{"formula": "α-cristobalite SiO2(101) with 4.9 F per nm²", "case": "etch step (*O)3SiF + HCl(g) → (*O)2SiClF + *OH (HCl breaking the Si-O back bond), 1.63 nm² cell", "xc": "rev-vdW-DF2//r2SCAN+rVV10", "remark": "not checked against measurements", "adsorption energy before reaction (negative if bound) [eV]": -0.18, "reaction energy (from the separated reactants to the product) [eV]": 0.81, "reaction energy (from the separated reactants to the product, at the best site found) [eV]": 0.15}
{"formula": "otherwise H-covered Ge(001)-2×1", "case": "reaction Si2H6(g) → SiH3* + SiH3* (dissociative adsorption; SiH3 goes to the Ge atom and SiH3 to the Si atom) at the two atoms of one dimer (bare Ge and bare Si), 2.56 nm² cell", "xc": "HSE06-D3(BJ)//r2SCAN+rVV10 with a ωB97M-V cluster correction", "remark": "not checked against measurements", "adsorption energy before reaction (negative if bound) [eV]": -0.65, "reaction energy (from the separated reactants to the product) [eV]": -2.50}
{"formula": "Si(111) with H termination away from the reaction site", "case": "reaction PH3(g) → PH2* + H* (dissociative adsorption) at two neighbouring top atoms (bare Si and bare Si), 1.15 nm² slab cell", "xc": "r2SCAN+rVV10", "remark": "not checked against measurements", "adsorption energy before reaction (negative if bound) [eV]": -1.03, "reaction energy (from the separated reactants to the product) [eV]": -2.62}
{"formula": "(0001) surface of β-Si3N4 covered with NH2 (6.0 nm⁻²) and NH (6.0 nm⁻²)", "case": "reaction N-SiH(NMe2)2* + NH2 → N-Si(NMe2)2* + NH3 (hydrogen abstraction by a radical; following N-H* + SiH(NMe2)3 → N-SiH(NMe2)2* + HNMe2; the grafted Si is bonded to one NH of the surface), periodic cell with a 1.50 nm² cross section", "xc": "HSE06-D3(BJ)//r2SCAN+rVV10 with a ωB97M-V cluster correction", "remark": "not checked against measurements; no other adsorption site was searched", "adsorption energy before reaction (negative if bound) [eV]": -0.12}
{"formula": "Ge(111), with one H on each top Ge atom", "case": "reaction Ge-H* + Hf(NMe2)4 → Ge-Hf(NMe2)3* + HNMe2 (ligand exchange on a hydrogen-ended surface), 1.25 nm² slab cell", "xc": "HSE06-D3(BJ)//r2SCAN+rVV10", "remark": "not checked against measurements", "adsorption energy before reaction (negative if bound) [eV]": -0.78, "reaction energy (from the separated reactants to the separated products) [eV]": -0.72, "reaction energy (from the separated reactants to the adsorbed products, before desorption) [eV]": -1.07, "desorption energy of the gaseous product [eV]": 0.35}
{"formula": "fluorinated β-Ga2O3 (010) surface with an F coverage of 11.6 nm⁻²", "case": "ligand transfer F* + Si(CH3)4 → CH3* + SiF(CH3)3, which hands CH3 to a top Ga atom (originally bonded to 3 F and 2 O), lateral cell area of 1.37 nm²", "xc": "RPBE//r2SCAN+rVV10", "remark": "not checked against measurements; the surface is metastable, as it has a lower form", "adsorption energy before reaction (negative if bound) [eV]": 0.48, "reaction energy (from the separated reactants to the adsorbed products, before desorption) [eV]": -0.44, "reaction energy (from the separated reactants to the separated products, in the surface's lowest form found) [eV]": -1.00}
{"formula": "clean InP(110)", "case": "reaction AsH3(g) → AsH2* + H* (dissociative adsorption; AsH2 goes to the In atom and H to the P atom) at two top atoms that surface each other across a trough (bare In and bare P), 1.47 nm² cell", "xc": "RPBE//r2SCAN+rVV10", "remark": "not checked against measurements", "adsorption energy before reaction (negative if bound) [eV]": -0.09, "reaction energy (from the separated reactants to the product) [eV]": -0.20}
{"formula": "otherwise hydrogen-terminated 4H-SiC(000-1) surface with steps one bilayer high", "case": "reaction H(g) + CH3* → CH2* + H2(g) (abstraction by a radical) at a surface Si atom at a step's edge, H bonded to a neighbouring Si, A = 2.62 nm² per cell", "xc": "HSE06-D3(BJ)//r2SCAN+rVV10", "remark": "not checked against measurements", "adsorption energy before reaction (negative if bound) [eV]": -0.03, "reaction energy (from the separated reactants to the separated products) [eV]": -0.11, "reaction energy (from the separated reactants to the adsorbed products, before desorption) [eV]": -0.17, "desorption energy of the gaseous product [eV]": 0.06}